According to r2SCAN, Pt₂ScSi₂ [P4/nmm] has a perceptual lightness L* of 74, an a* of 1, a CIELAB b* (+ yellow, − blue) of 0.00 and a chroma in the CIE L*a*b* colour space of 1. At the r²SCAN+rVV10 level, Au₂ScRbSb₂ [P3̄m1] shows a perceptual lightness L* of 74, an a* of -2, a CIELAB b* (+ yellow, − blue) of 13 and a chroma in the CIE L*a*b* colour space of 14. According to r2SCAN, Mn3Ir [Pmmn] has a perceptual lightness L* of 77, an a* of 1, a CIELAB b* (+ yellow, − blue) of 0.00 and a chroma in the CIE L*a*b* colour space of 1. According to r2SCAN, SnAlSr₂ [P2₁/m] has a perceptual lightness L* of 72, an a* of 2, a CIELAB b* (+ yellow, − blue) of 0.00 and a chroma in the CIE L*a*b* colour space of 2. At the r2SCAN level, In₅Ag₄La₂ [Immm] shows a perceptual lightness L* of 83, an a* of -2, a CIELAB b* (+ yellow, − blue) of 8 and a chroma in the CIE L*a*b* colour space of 8. According to r2SCAN, MoWVTa [F4̄3m] has a perceptual lightness L* of 81, an a* of 0.00, a CIELAB b* (+ yellow, − blue) of 0.00 and a chroma in the CIE L*a*b* colour space of 1. According to r2SCAN, AgRhY [P6₃/mmc] has a perceptual lightness L* of 80, an a* of 0.00, a CIELAB b* (+ yellow, − blue) of 0.00 and a chroma in the CIE L*a*b* colour space of 0.00. At the r²SCAN+rVV10 level, BaTa3Se6 [P63/mcm] shows a perceptual lightness L* of 64, an a* of -2, a CIELAB b* (+ yellow, − blue) of 2 and a chroma in the CIE L*a*b* colour space of 3. At the r2SCAN level, LaCr2P2 [I4/mmm] shows a perceptual lightness L* of 74, an a* of -3, a CIELAB b* (+ yellow, − blue) of 7 and a chroma in the CIE L*a*b* colour space of 8. At the r2SCAN level, MoWV [Cm] shows a perceptual lightness L* of 80, an a* of 1, a CIELAB b* (+ yellow, − blue) of -1 and a chroma in the CIE L*a*b* colour space of 1. At the r2SCAN level, AuCrTi₂ [P4/mmm] shows a perceptual lightness L* of 77, an a* of -1, a CIELAB b* (+ yellow, − blue) of -2 and a chroma in the CIE L*a*b* colour space of 3. At the r2SCAN level, Cu₃Ca₂Ge₅ [Ibam] shows a perceptual lightness L* of 78, an a* of 1, a CIELAB b* (+ yellow, − blue) of -1 and a chroma in the CIE L*a*b* colour space of 1. At the r2SCAN level, Pd₄Y₃Ca [P4/mmm] shows a perceptual lightness L* of 78, an a* of 5, a CIELAB b* (+ yellow, − blue) of 18 and a chroma in the CIE L*a*b* colour space of 19. According to r2SCAN, Al₈Au₅La₂Si₂ [Cmmm] has a perceptual lightness L* of 71, an a* of 6, a CIELAB b* (+ yellow, − blue) of 0.00 and a chroma in the CIE L*a*b* colour space of 6. At the r2SCAN level, Al₃RhZr₃ [Cmcm] shows a perceptual lightness L* of 76, an a* of -1, a CIELAB b* (+ yellow, − blue) of 6 and a chroma in the CIE L*a*b* colour space of 6. At the r2SCAN level, Co₃MnTi₂ [Cmmm] shows a perceptual lightness L* of 78, an a* of -2, a CIELAB b* (+ yellow, − blue) of -3 and a chroma in the CIE L*a*b* colour space of 3. At the r2SCAN level, AlInPt₂ [P6₃/mmc] shows a perceptual lightness L* of 78, an a* of 3, a CIELAB b* (+ yellow, − blue) of 1 and a chroma in the CIE L*a*b* colour space of 3. At the r2SCAN level, Zr₄CN₃ [Pm3̄m] shows a perceptual lightness L* of 88, an a* of -7, a CIELAB b* (+ yellow, − blue) of 69 and a chroma in the CIE L*a*b* colour space of 70. At the r2SCAN level, AlPdBa [P2₁3] shows a perceptual lightness L* of 79, an a* of -3, a CIELAB b* (+ yellow, − blue) of 10 and a chroma in the CIE L*a*b* colour space of 10. At the r²SCAN+rVV10 level, Sr3La3ScSe8 [R-3m] shows a perceptual lightness L* of 43, an a* of 1, a CIELAB b* (+ yellow, − blue) of -11 and a chroma in the CIE L*a*b* colour space of 11. According to r²SCAN+rVV10, InYTe₂ [R3̄m] has a perceptual lightness L* of 69, an a* of 1, a CIELAB b* (+ yellow, − blue) of -9 and a chroma in the CIE L*a*b* colour space of 9. According to r2SCAN, Ga₄CoMg [Pmma] has a perceptual lightness L* of 82, an a* of -1, a CIELAB b* (+ yellow, − blue) of 1 and a chroma in the CIE L*a*b* colour space of 1. At the r2SCAN level, Rh₅BaP₂ [Immm] shows a perceptual lightness L* of 79, an a* of 0.00, a CIELAB b* (+ yellow, − blue) of 3 and a chroma in the CIE L*a*b* colour space of 3. According to r2SCAN, NbTaGe₄ [C2/m] has a perceptual lightness L* of 78, an a* of 0.00, a CIELAB b* (+ yellow, − blue) of -3 and a chroma in the CIE L*a*b* colour space of 3.